- UTe4Br5 in No. 2: r2SCAN+rVV10 shifted to the HSE06 gap principal refractive index at 589 nm approximately along b* 2.61, n(589 nm) at 26° from c 2.76, refractive index for 589 nm light polarised at an angle of 11° to the a-axis 3.10
- SnMnCuSe4 in No. 74: r²SCAN intraband plasma frequency 1.88 eV, rms electron group velocity at EF 3.26 ×10⁵ m/s, resistivity–mean free path product (ρλ) 47.7 ×10⁻¹⁶ Ω m², minimum plasma frequency 1.73 eV, maximum plasma frequency 2.08 eV, ρλ product along the best axis 38.3 ×10⁻¹⁶ Ω m²
- Ga3RhSr3 in No. 12: r²SCAN heat of formation -0.53 eV per atom
- CaSi in Cmcm: r²SCAN reflectance at 450 nm 43 %, reflectance at 550 nm 39 %, reflectance at 633 nm 36 %, reflectance at 650 nm 36 %
- Ti5CrFe4 in P4/mmm: r²SCAN interband imaginary permittivity ε″ at 3 eV 31, interband imaginary permittivity ε″ at 5 eV 10
- BiPoBr in No. 156: r2SCAN+rVV10 ΔE_hull 0.0 meV/atom, cohesive energy 2.66 eV per atom, ρ_calc 7.72 g/cc, formation enthalpy with spin-orbit coupling -0.422 eV per atom
- Zn2La in No. 194: r²SCAN Bader volume averaged over La sites 23.6 Å^3, Bader volume averaged over Zn sites 19.5 Å^3
- RhNb2Ti2 in No. 139: r²SCAN ε1 at 633 nm -9.7, dielectric loss factor ε″ at 633 nm wavelength 26
- Pu2MnCuO8 in No. 65: r2SCAN+U Mn quadrupolar coupling constant CQ (absolute value) 28.8 MHz, highest-frequency Mn NQR line 8.32 MHz
- In2NbTa3C2 in No. 156: r²SCAN mean ε2 over 800–2500 nm (interband only, no Drude term) 26
- ScBi2O4F in No. 123: r²SCAN ΔE_hull 64 meV/atom, cohesive energy 4.88 eV per atom, ρ_calc 7.87 g/cc, formation enthalpy with spin-orbit coupling -2.165 eV per atom
- demicheleite-(Cl) (bismuth sulfide chloride): r2SCAN+rVV10 shifted to the HSE06 gap static refractive index n(0) 2.68, optical dielectric constant 7.17, real part of the complex refractive index at 589 nm 2.89, Δn (long-wavelength limit) 0.219, optical birefringence at 589 nm 0.273, energy at which direct absorption first reaches 1 per micrometre 2.95 eV